rhombohedral ZnMg4Se5 [R3m], vanadium at the Mg position, Wyck. 3a, frac. coords. 0 0 0.4 by r2SCAN+rVV10 with HSE06 band edges => unpaired electrons (charge +2) 1, unpaired electrons (charge +1) 2, unpaired electrons (charge 0) 3
monoclinic WSr3O6 [P2_1/c], (10-1) surface plane, O termination above O, O and Sr, from the bulk band edges by HSE06 => ionization potential 6.68 eV
alpha-PbO2-type SnO2, F at the O position, at the allowed chemical potentials that minimize its formation energy by r2SCAN with HSE06 band edges => formation energy with Fermi level in mid gap -1.22 eV
rhombohedral GaSc3O6 [R-3], (10-11) surface plane, a half layer of Sc termination above O and ScO2, from the bulk band edges by r²SCAN => electron affinity 1.04 eV
monoclinic Ba2AgP2O8 [C2/m], (001) surface plane, O termination above O and Ba, from the bulk band edges by HSE06 => electron affinity 4.28 eV
orthorhombic Al5As3S3 [Pmm2], S-on-Al antisite, Wyck. 1a, frac. coords. 0 0 0 by DD-RSH-CAM => transition level above valence band (-1/-3) 2.28 eV, transition level below conduction band (-1/-3) 0.39 eV
tetragonal Zn3AuSr [I4mm], (001) surface plane, a half layer of Zn termination above 2 Zn and, on the other side, a half layer of Zn termination above Sr by r²SCAN => mean surface energy 0.95 J/m², mean tensile surface stress averaged over directions 0.0 N/m
ZnGa2SiAs4 [I-42m], Si on Ga's site by r2SCAN with HSE06 band edges => transition level above valence band (+1/0) 1.67 eV, transition level below conduction band (+1/0) 0.01 eV
C-type Dy2O3, interstitial Al by DD-RSH-CAM (remark: 4f levels left out) => transition level above valence band (+3/+2) 5.25 eV, transition level below conduction band (+3/+2) 1.66 eV, transition level above valence band (0/-1) 5.98 eV, transition level below conduction band (0/-1) 0.93 eV
tetragonal Sn13Ni4Ca7 [P4/m], (131) surface plane, Ni termination above Ni and Sn by r²SCAN => surface energy 0.71 J/m²
tetragonal ZnNdAsO [P4/nmm], (101) surface plane, As termination above ZnO by r²SCAN => outer atoms move out from slab middle (As) 0.04 Å
cubic Y2C3O9 [I2_13], interstitial Cu by HSE06 (remark: further charges may be stable) => transition level above valence band (+2/+1) 2.04 eV, transition level below conduction band (+2/+1) 5.69 eV, transition level above valence band (+1/-1) 5.30 eV, transition level below conduction band (+1/-1) 2.43 eV